Computed values

Au6Pd2Zr [No. 12] was studied in r²SCAN, where its bare plasma frequency ωpl equals 4.25 eV, its root mean square (RMS) electron velocity on the Fermi surface equals 6.16 ×10⁵ m/s, its figure of merit ρ0λ equals 18.1 ×10⁻¹⁶ Ω m², its minimum plasma frequency equals 4.16 eV, its largest principal value of ωp equals 4.44 eV and its ρ0λ along the best axis equals 16.6 ×10⁻¹⁶ Ω m².

Within r²SCAN, Au6GaSn [R-3] is found to have a bare plasma frequency ωpl of 5.64 eV, a root mean square (RMS) electron velocity on the Fermi surface of 10.2 ×10⁵ m/s and a figure of merit ρ0λ of 17.4 ×10⁻¹⁶ Ω m².

Within r²SCAN, Al24Pd9Sc4 [No. 2] is found to have a bare plasma frequency ωpl of 3.17 eV, a root mean square (RMS) electron velocity on the Fermi surface of 5.41 ×10⁵ m/s, a figure of merit ρ0λ of 28.6 ×10⁻¹⁶ Ω m², a minimum plasma frequency of 2.22 eV, a largest principal value of ωp of 3.61 eV and a ρ0λ along the best axis of 23.1 ×10⁻¹⁶ Ω m².

AlAu2Pd4 [No. 1] was studied in r²SCAN, where its bare plasma frequency ωpl equals 4.55 eV, its root mean square (RMS) electron velocity on the Fermi surface equals 6.05 ×10⁵ m/s, its figure of merit ρ0λ equals 15.3 ×10⁻¹⁶ Ω m², its minimum plasma frequency equals 4.15 eV, its largest principal value of ωp equals 4.80 eV and its ρ0λ along the best axis equals 13.9 ×10⁻¹⁶ Ω m².

Ag3AuLa4 [No. 123] was studied in r²SCAN, where its bare plasma frequency ωpl equals 4.68 eV, its root mean square (RMS) electron velocity on the Fermi surface equals 5.63 ×10⁵ m/s, its figure of merit ρ0λ equals 13.3 ×10⁻¹⁶ Ω m², its minimum plasma frequency equals 4.17 eV, its largest principal value of ωp equals 4.92 eV and its ρ0λ along the best axis equals 12.0 ×10⁻¹⁶ Ω m².

Ga3MoPt12 [No. 123] was studied in r²SCAN, where its bare plasma frequency ωpl equals 2.89 eV, its root mean square (RMS) electron velocity on the Fermi surface equals 2.95 ×10⁵ m/s, its figure of merit ρ0λ equals 19.0 ×10⁻¹⁶ Ω m², its minimum plasma frequency equals 2.11 eV, its largest principal value of ωp equals 3.21 eV and its ρ0λ along the best axis equals 15.8 ×10⁻¹⁶ Ω m².

Within r²SCAN, Sc2NiAu [P4/mmm] is found to have a bare plasma frequency ωpl of 6.31 eV, a root mean square (RMS) electron velocity on the Fermi surface of 6.25 ×10⁵ m/s, a figure of merit ρ0λ of 7.97 ×10⁻¹⁶ Ω m², a minimum plasma frequency of 6.28 eV, a largest principal value of ωp of 6.32 eV and a ρ0λ along the best axis of 7.88 ×10⁻¹⁶ Ω m².

Within r²SCAN, BiP5 [No. 11] is found to have a bare plasma frequency ωpl of 0.54 eV, a root mean square (RMS) electron velocity on the Fermi surface of 3.13 ×10⁵ m/s, a figure of merit ρ0λ of 555 ×10⁻¹⁶ Ω m², a minimum plasma frequency of 0.38 eV, a largest principal value of ωp of 0.69 eV and a ρ0λ along the best axis of 365 ×10⁻¹⁶ Ω m².